Q: What does DFT (LDA) give for Sc-doped polar orthorhombic Hf0.5Zr0.5O2 (Pca2₁) with Sc on 6.25% of cation sites and charge-compensating vacancies on 1.56% of O sites ((001) layer strained biaxially by +3%, random alloy modelled by a single Hf15Zr15Sc2O63 SQS, no domain walls, long axis as 1 and polarization direction as 3, fluorite taken as the nonpolar reference) (remark: not checked against measurements)?
A: The piezoelectric constant d33,f of a clamped film (along its normal) is -6.82 pm/V.

Q: What does RPBE on r2SCAN+rVV10 geometries give for a short-circuited Cr(001)/BaTiO3(001)/Cr(001) capacitor with a tetragonal P4mm film (16 cation planes thick, ending in TiO2 below and BaO above, bcc Cr strained to fit the film, single domain, polarized away from the top interface, reached by spontaneous reversal from the opposite polarity) (remark: not checked against measurements; carriers spilled into the film in r2SCAN+rVV10, so barriers and fields reflect a pinned band edge, not the interface)?
A: The out-of-plane electric field in the film (negative if it opposes the polarization) is 1.7 MV/cm.

Task: estimate the scalar-relativistic PBE0 result for the isolated neutral As–Rb diatomic system (lowest state found, impact parameter b = 0, vs. E_cm) (remark: not checked against measurements).
Answer: distance of closest approach (at 1 eV) 2.275 Å, distance of closest approach (at 3 eV) 2.017 Å, distance of closest approach (at 10 eV) 1.697 Å, distance of closest approach (at 30 eV) 1.415 Å, distance of closest approach (at 100 eV) 1.110 Å and distance of closest approach (at 300 eV) 0.844 Å

Q: What does r2SCAN + Landauer transport give for the 58° asymmetric boundary in hcp ruthenium where an (5 -7 2 11) plane meets an (5 -3 -2 -1) plane (remark: this method missed its lab check)?
A: The specific resistance is 0.828 fΩ m², the mean electron reflection probability (incident from the (5 -7 2 11) grain) is 60.0 %, the mean electron reflection probability (incident from the (5 -3 -2 -1) grain) is 54.1 % and the Landauer conductance per area is 0.6893 ×10¹⁵ S/m².

Q: What does r2SCAN with semicore states give for an O atom (bonded to 1 In and 3 Zn at 1.94 to 2.32 Å) in amorphous InZnO_x (In/Zn = 1/2) (no defects, quench #2) (remark: such values missed their lab check; a learned potential made the glass)?
A: The quadrupole coupling C_Q of ¹⁷O is -1.19 MHz.

Task: estimate the r2SCAN+rVV10 result for a 5-layer stack of MoS2 in AbA CaC AbA BaB AbA stacking (sites lettered from the bottom, anions in capitals).
Answer: lattice constant (fixed at the lone layer's) 3.171 Å

Q: What does rev-vdW-DF2 give for the SiHI/TiSi(210) adsorption system (Si-terminated surface, crystal axes chosen so that b < c < a) (remark: this method missed its lab check)?
A: The formation energy (against SiH4(g), HI(g) and H2(g)) is -1.88 eV.

Task: estimate the scalar-relativistic MP2 result for the isolated neutral H–Lu diatomic system (most stable electronic state found, E = 0 for the dissociated atoms) (remark: not checked against measurements).
Answer: interaction energy (0.3 Å apart) 484.2 eV, interaction energy (0.35 Å apart) 330.0 eV, interaction energy (0.4 Å apart) 233.3 eV, interaction energy (0.45 Å apart) 168.9 eV, interaction energy (0.5 Å apart) 124.1 eV and interaction energy (0.6 Å apart) 69.33 eV

Q: What does PBEsol on r2SCAN+rVV10 geometries give for co-substituted Sc_Al–O_N pair at the 180° (10-10) DW in wurtzite-phase AlN (zigzag inversion domain boundary IDB*, charge state +1, defect at fractional coordinates (0.333, 0.667, 0) and (-0.333, 0.333, 0) of the non-polar parent cell, one defect per 185 Å² of wall) (remark: not checked against measurements; uncorrected for its images' field, which can attract the wall)?
A: The binding energy to the wall (positive if they attract) is 0.226 eV and the size of its energy difference between the two domains is 0.000 eV.

Task: estimate the DFT-HSE06 result for the O_i–O_i complex in beta-Ga2O3 (charge -1, spin 1/2, about Ci symmetry, nucleus: O with 1 O at 1.30 Å and 1 Ga at 1.97 Å, part of the defect and with the most spin, mean of 2 alike) (remark: this charge is never the stable one).
Answer: principal ¹⁷O hyperfine value (smallest in size) 37.6 MHz, principal ¹⁷O hyperfine value (middle in size) 41.1 MHz, principal ¹⁷O hyperfine value (largest in size) -207 MHz and core-polarization part of the isotropic ¹⁷O hyperfine coupling 67.4 MHz

Task: estimate the vdW-DF2 result for CpH adsorbed on bare RuAl(110) (undissociated, 1.00 molecules/nm²).
Answer: shortest bond from adsorbate C to surface Ru 2.38 Å

Q: What does r2SCAN+rVV10 give for the reaction Hf(NMe2)4 → HfC8H24N4(H)* (in which the surface's O-H bond parts, with what it took from the surface in brackets; Hf(NMe2)4 = tetrakis(dimethylamido)hafnium) at a full inhibitor layer of (dimethylamino)trimethylsilane (bound by SiMe3(NMe2) + H* → SiC3H9* + C2H7N; 2.5 per nm²), less one molecule per cell, on amorphous HfO2 with 6.7 OH per nm² (1.19 nm² cell) (remark: not checked against measurements; one patch of a glass that a learned potential made)?
A: The reaction energy (from the separated reactants to the adsorbed products) is -1.45 eV.

Q: What does r2SCAN ΔSCF on r2SCAN+rVV10 geometries give for a Cl atom (in Cl3Ge; bonded to Ge, and to Al of the surface) of reacted GeCl4 (split into Cl3Ge (on Al and O) and Cl (on Al)) on clean α-Al2O3(0001) (surface concentration Γ = 0.73 nm⁻²) (remark: not checked against measurements; other products may be lower)?
A: The core-level Cl 2p3/2 binding-energy shift (relative to Cl bonded to Ge in gaseous GeCl4) is -0.78 eV, the initial-state part of the Cl 2p3/2 shift (relative to Cl bonded to Ge in gaseous GeCl4) is 0.29 eV and the final-state (screening) part of the Cl 2p3/2 shift (relative to Cl bonded to Ge in gaseous GeCl4) is -1.07 eV.

Q: What does LDA on r2SCAN+rVV10 geometries give for Li_Al substitutional defect at the 180° DW on (11-20) in wz-AlN (armchair-oriented inversion boundary, net defect charge -2 e, 107 Å² of interface per defect) (remark: not checked against measurements; uncorrected for its images' field, which can attract the wall)?
A: The binding energy to the wall (positive if they attract) is 0.136 eV and the size of its energy difference between the two domains is 0.000 eV.

Task: estimate the DFT-HSE06 result for B on Ga's site in ZnInGaO4 (R3m) (ordered model, neutral) (remark: its small supercell probably lowers the symmetry).
Answer: distance from B to O (the 5th nearest O) 3.26 Å and stretching force constant between B and O (the 5th nearest O) -0.8 eV/Å²

Task: estimate the r2SCAN+rVV10 result for HCl adsorbed on α-quartz SiO2(10-10) with 7.6 vicinal silanols per nm² (coverage 0.76 per nm², intact) (remark: this method missed its lab check).
Answer: adsorption energy (negative if bound) -0.40 eV

Task: estimate the DFT-PBEsol result for wurtzite AlN with Ca on 16.7% of the cation sites and Hf on 16.7% of the cation sites ((0001) film at +1% biaxial strain, one quasi-random Al32Ca8Hf8N48 cell, single domain) (remark: the same calculation in r2SCAN+rVV10 missed its lab check).
Answer: piezoelectric constant d33,f of a clamped film (along its normal) 11.33 pm/V

Q: What does RPBE on r2SCAN+rVV10 geometries give for one Na atom adsorbed on 6% biaxially tensile-strained free-standing pristine monolayer h-BN (remark: not checked against measurements)?
A: The barrier to pass through the sheet from where it lands is 7.19 eV.

Q: What does r2SCAN + T-matrix and Boltzmann transport give for interstitial Li in β-Si3N4 (P63/m) (charge +1, no free-carrier scattering, 1e20 defects/cm³, averaged over directions) (remark: this method missed its lab check on dopants that give free carriers; the defect's scattering is probably a little low; this method makes the pure crystal's conductivity far too high; rough, as an atom is too loosely held to be harmonic)?
A: The lattice thermal conductivity at 200 K is 295 W/(m K), the lattice thermal conductivity at 400 K is 120 W/(m K) and the lattice thermal conductivity at 600 K is 73.7 W/(m K).

Q: What does HSE06 at r2SCAN's lattice give for the B_C–O_i complex in 4H-SiC (4H host, defect with charge -1 and Cs point-group symmetry)?
A: The bond length O-B (at the defect) is 1.427 Å.

Task: estimate the ωB97M-V/SMD//B3LYP-D4 with 12 explicit outer waters result for CrCl(OH)3(H2O)2⁻ (aq) (geometry: octahedral, multiplicity: 4).
Answer: total intrinsic atomic orbital charge on the outer waters -0.38 e

Q: What does ωB97M-V/SMD//B3LYP-D4 with no outer waters give for the aqueous conversion of [Ba(H2O)9]²⁺ (capped square antiprismatic, singlet) to [Ba(H2O)7]²⁺ (capped trigonal prismatic, singlet) (balanced with H2O(l)) (remark: not checked against measurements)?
A: The standard Gibbs energy change at 25 °C is 1.1 kJ/mol.

Task: estimate the DFT-HSE06 result for oxygen vacancy near the Si4O5N2/Si(001) interface (at a depth of 4.3 Å in amorphous Si4O5N2 from interface 1, 2-fold coordinated by Si) (remark: one site in one model; shallow levels aren't counted).
Answer: stable charge across the gap of Si 0.00 e

Task: estimate the rev-vdW-DF2 result for the reaction CCHCHCHCO* → CCHCHCHC* + O* on Ni(111) (remark: this method missed its lab check).
Answer: activation barrier from the adsorbed reactant 0.85 eV